First-principles data

| Crystal | Symmetry | Method | Remark | Energy of mixing from TeSe2 and NbSe2 in the C2/m structure [meV/atom] |
|---|---|---|---|---|
| monoclinic Nb₃TeSe₈ | C2/m, No. 12 | HSE06+D3(BJ) | doubtful: the cell and its end members may not have kept one structure | 68.65 |